First-principles data

compound & case & theory & remark & final-state (screening) part of the Zn 2p3/2 shift (relative to the substrate's own line) [eV] \\
\hline
hydroxylated (0001) slab of wurtzite ZnO (bridging OH: 5.6 nm⁻²) & Zn atom (in HOZn; bonded to O, and to 2 O of the surface) of the adsorbed product of the step O-ZnEt* + OH → O-Zn(OH)* + Et (earlier: ZnEt2 binds at O-H and loses Et as C2H6), at a coverage of 0.92/nm² & r2SCAN ΔSCF on r2SCAN+rVV10 geometries & its lab check passed, but had no case like this; the slab has an unscreened polarization field; the product may have lower forms & 0.13 \\